formula & symmetry & method & result \\
\hline
intermetallic Ti2PdPtAl2 & P-6m2 & r2SCAN & resistivity times mean free path along worst axis 30.4 ×10⁻¹⁶ Ω m² \\
Ba6Pt2CuBr3 (barium platinum copper bromide) & C2/m & r²SCAN+rVV10 & resistivity times mean free path along worst axis 99.3 ×10⁻¹⁶ Ω m² \\
TlAg2MnCl6 & P1 & r²SCAN+U+rVV10 & resistivity times mean free path along worst axis 285 ×10⁻¹⁶ Ω m²; spin polarisation of current 91 % \\
CuAgZn4 & P4/mmm & r2SCAN & resistivity times mean free path along worst axis 10.8 ×10⁻¹⁶ Ω m² \\
Co2PuI8 (cobalt plutonium iodide) & P-1 & r²SCAN+U+rVV10 & resistivity times mean free path along worst axis 309 ×10⁻¹⁶ Ω m²; spin polarisation of current 100 % \\
intermetallic Pd2PtZn2 & Cmmm & r2SCAN & resistivity times mean free path along worst axis 13.0 ×10⁻¹⁶ Ω m² \\
intermetallic Sr2PdIn2 & C2/m & r2SCAN & resistivity times mean free path along worst axis 62.8 ×10⁻¹⁶ Ω m² \\
AuAgTe2Se2 & P2/c & r²SCAN+rVV10 & resistivity times mean free path along worst axis 359 ×10⁻¹⁶ Ω m² \\
Ti4Rh2In5 & P2/m & r2SCAN & resistivity times mean free path along worst axis 64.6 ×10⁻¹⁶ Ω m² \\
BaMg4 & I4/mmm & r2SCAN & resistivity times mean free path along worst axis 21.0 ×10⁻¹⁶ Ω m² \\
Ca2CoCu3Ge4 (calcium cobalt copper germanide) & P-4m2 & r2SCAN & resistivity times mean free path along worst axis 44.1 ×10⁻¹⁶ Ω m² \\
intermetallic Sc3CoCu2 & Cmmm & r2SCAN & resistivity times mean free path along worst axis 21.0 ×10⁻¹⁶ Ω m² \\
Y2Zn5Ga3 & Ibam & r2SCAN & resistivity times mean free path along worst axis 18.8 ×10⁻¹⁶ Ω m² \\
ScZr2Zn6 & P6/mmm & r2SCAN & resistivity times mean free path along worst axis 18.2 ×10⁻¹⁶ Ω m² \\
Hf4Zr3N8 & C2/m & r2SCAN & resistivity times mean free path along worst axis 13.8 ×10⁻¹⁶ Ω m² \\
Sr6P3S & P2_1/c & r²SCAN+rVV10 & resistivity times mean free path along worst axis 474 ×10⁻¹⁶ Ω m²; spin polarisation of current 48 % \\